Calculated properties

1. RbAgTe [P63/mmc, no. 194]: r²SCAN+rVV10 average electron effective mass 0.12 m_0
2. Sb2AsS2 [C2/m, no. 12]: r²SCAN+D4 average electron effective mass 0.23 m_0
3. LiAlP2Se6 [P312]: DFT (r2SCAN) average electron effective mass 0.75 m_0
4. Rb2NaTlBr6 [Fm-3m, no. 225]: r²SCAN+rVV10 average electron effective mass 0.32 m_0
5. Ga3SbP2 [Imm2, no. 44]: DFT (r2SCAN) average electron effective mass 0.25 m_0
6. Sb2S2BrCl [Pmn21, no. 31]: DFT (r2SCAN) average electron effective mass 0.57 m_0
7. TlCrF4 [P4/mmm, no. 123]: DFT (r2SCAN) average electron effective mass 1.13 m_0
8. K2AgPBr6 [Fm-3m, no. 225]: r²SCAN+rVV10 average electron effective mass 0.26 m_0